{"compound": "RbLaHf₂O₆", "space_group": "P4/mmm, #123", "method": "r2SCAN+rVV10", "ΔHf [eV per atom]": -3.61}
{"compound": "V₄MnB₂P", "space_group": "I4/mcm, #140", "method": "r2SCAN", "ΔHf [eV per atom]": -0.83}
{"compound": "LiTlO", "space_group": "P3m1", "method": "rev-vdW-DF2", "ΔHf [eV per atom]": -1.20}
{"compound": "BeH(BH₄)", "space_group": "C2, #5", "method": "r2SCAN", "ΔHf [eV per atom]": -0.10}
{"compound": "CsAg2NbS4", "space_group": "I-42m", "method": "r2SCAN+rVV10", "ΔHf [eV per atom]": -0.82}
{"compound": "LiTl₄GaO₄", "space_group": "I4̄, #82", "method": "r2SCAN", "ΔHf [eV per atom]": -1.17}
{"compound": "MgFeNi₂Sb₂", "space_group": "I4̄2d, #122", "method": "r2SCAN", "ΔHf [eV per atom]": -0.28}
{"compound": "BeSiAsP", "space_group": "I2₁2₁2₁, #24", "method": "r2SCAN", "ΔHf [eV per atom]": -0.37}
{"compound": "Cs2AgTeCl", "space_group": "P63/mmc", "method": "r2SCAN", "ΔHf [eV per atom]": -1.37}
{"compound": "FeCoIr₂", "space_group": "P4mm, #99", "method": "r2SCAN", "ΔHf [eV per atom]": -0.06}
{"compound": "K₄W₂O₆S₂·3H₂O", "space_group": "C2/c, #15", "method": "r2SCAN+rVV10", "ΔHf [eV per atom]": -1.69}
{"compound": "CeFe2B5C", "space_group": "Imm2", "method": "PBE", "ΔHf [eV per atom]": -0.41}
{"compound": "CsFeI3", "space_group": "P63/mmc", "method": "r2SCAN+rVV10", "ΔHf [eV per atom]": -0.93}
{"compound": "LiNiBeSi", "space_group": "I4/mmm", "method": "r2SCAN", "ΔHf [eV per atom]": -0.21}
{"compound": "cubic perovskite rubidium magnesium fluoride", "space_group": "Pm3̄m, #221", "method": "r2SCAN", "ΔHf [eV per atom]": -3.56}
{"compound": "Sr₂HfZrO₆", "space_group": "P2₁/c, #14", "method": "r2SCAN", "ΔHf [eV per atom]": -3.62}